DFT results

tetragonal AgSbO$_{2}$ [P4mm] was studied in PBE+D3(BJ), where its electron effective mass equals 0.63 m_e. Within PBEsol, tetragonal YSc$_{2}$AlN$_{4}$ [I-4m2] (-0.75% biaxial strain in the (001) plane) (remark: doubtful: the gap is so narrow that the bands may be inverted) is found to have an electron effective mass of 0.18 m_e. Ca2BiNbO6 [Pmm2] was studied in PBEsol (remark: doubtful), where its electron effective mass equals 2.26 m_e. Within PBE, orthorhombic ordered Hf$_{0.25}$Ti$_{0.75}$O$_{2}$ [Immm] (remark: doubtful) is found to have an electron effective mass of 1.06 m_e. Within PBE, monoclinic HfSi$_{3}$O$_{8}$ [P2/m] (on the lattice of GeSi3O8) is found to have an electron effective mass of 0.82 m_e. Within PBE, monoclinic Zn$_{2}$GaAl$_{3}$O$_{8}$ [Cm] (-2% uniaxial strain along [001]) is found to have an electron effective mass of 0.30 m_e. Within PBEsol, HfGeO4 [P-4m2] is found to have an electron effective mass of 0.23 m_e. A sheet of InGe2SbS5 was studied in PBE, where its electron effective mass equals 0.23 m_e. YGaAl2N4 [P-42m] was studied in TPSS, where its electron effective mass equals 0.23 m_e. Within LDA, SrAl2ZrO6 [I-42m] (at 10 GPa) is found to have an electron effective mass of 1.20 m_e. Within r2SCAN, monoclinic LaCuSTe [P2$_{1}$/c] is found to have an electron effective mass of 0.39 m_e. tetragonal Rb$_{2}$SnBrClI$_{4}$ [I4mm] (on the lattice of Cs2SnBrClI4) was studied in PBEsol (remark: doubtful: the gap is so narrow that the bands may be inverted), where its electron effective mass equals 0.25 m_e. Within LDA, trigonal K$_{4}$SbVO$_{6}$ [P3] is found to have an electron effective mass of 1.49 m_e. tetragonal Cu$_{2}$HgCl$_{4}$ [I-42m] was studied in r2SCAN (remark: doubtful: the gap is so narrow that the bands may be inverted), where its electron effective mass equals 0.21 m_e. PbPS3 [P21/c] (on the lattice of PbPSe3) was studied in LDA, where its electron effective mass equals 0.65 m_e. hexagonal In$_{2}$GaAlO$_{6}$ [P-6m2] was studied in RPBE+D3, where its electron effective mass equals 0.23 m_e. rock-salt RbI [Fm-3m] (at 4.5 GPa) was studied in rSCAN, where its electron effective mass equals 0.47 m_e. In experiments on RbI (Fm-3m) at ambient pressure, the electron mass is 0.72 m_e (polaron mass, low temperature, cyclotron resonance). Within PBEsol, Cs2Pt3S2Se2 [Fmm2] (+1% biaxial strain in the (001) plane) (remark: doubtful) is found to have an electron effective mass of 1.00 m_e. Within PBEsol, paraelectric LiNbO3 [R-3c] (remark: doubtful) is found to have an electron effective mass of 0.57 m_e. orthorhombic Bi$_{2}$PbSnO$_{6}$ [Pmm2] was studied in PBEsol, where its electron effective mass equals 0.57 m_e. monoclinic ScAlO$_{3}$ [Cm] was studied in PBE, where its electron effective mass equals 2.14 m_e. Within mBJ, Pb2ZrSnO6 [Cm] is found to have an electron effective mass of 0.39 m_e. Zr3TiO8 [Pmmm] was studied in r2SCAN (remark: doubtful), where its electron effective mass equals 1.80 m_e. Within SCAN, tetragonal ordered Al$_{0.5}$In$_{0.5}$N [P4/mmm] (on the lattice of ScInN2) is found to have an electron effective mass of 0.10 m_e.